Cu2HgSnTe2Se2 (space group Fmm2)
functional: MACE-MPA-0 (machine-learned potential)
bulk modulus B<sub>0</sub>: 44 GPa

Pb<sub>2</sub>Cd<sub>3</sub>S<sub>3</sub>Te<sub>2</sub> (space group R3m)
functional: HSE06
calculated lowest direct bandgap: 0.653 eV
hole effective mass (harmonic mean over directions): 0.342 m_e